Simulation summary

r2SCAN gives Zr_V in paramontroseite vanadium(IV) oxide (sublattice concentration 1/8) (remark: doubtful: the cells may differ in a second way, such as a distortion that only some of them made, so their differences needn't come from the stated change) a N(E) within ~0.4 eV of EF of 0.373 states/eV per atom and a maximum local spin moment of 1.056 Bohr magnetons.

HISS predicts that W_Cu in L10 AuCu in #123 (sublattice concentration 1/16) has a N(E) within ~0.4 eV of EF of 0.272 states/eV per atom.

r2SCAN gives Ir_Co (next to 6 Co) in Co₇CuTa₃Ti in #156 (sublattice concentration 1/21) (remark: doubtful) a N(E) within ~0.4 eV of EF of 1.022 states/eV per atom, a degree of spin polarisation around EF of -6.49 %, a total magnetization of the cell of 30.21 Bohr magnetons and a maximum local spin moment of 1.666 Bohr magnetons.

r2SCAN gives As₂Ba₂MnNNi in #1 (remark: doubtful) a N(E) within ~0.4 eV of EF of 0.294 states/eV per atom, a degree of spin polarisation around EF of 83.36 % and a maximum local spin moment of 2.937 Bohr magnetons.